TASK gives Fe on Ga's site near the interface of amorphous Al2O3 on amorphous InGa3Zn2O8 (0.4 Å into the amorphous InGa3Zn2O8 from interface 1, at a site bonded to 4 O) (remark: one site in one model; the glass itself may hold the carrier; includes a wider rearrangement of the stack; not converged with the cell's size; an unsure charge correction) a thermodynamic transition level ε(+3/+2) relative to the valence band maximum of amorphous InGa3Zn2O8 of 0.15 eV, a thermodynamic transition level ε(+2/+1) relative to the valence band maximum of amorphous InGa3Zn2O8 of 0.35 eV and a thermodynamic transition level ε(+1/0) relative to the valence band maximum of amorphous InGa3Zn2O8 of 0.42 eV.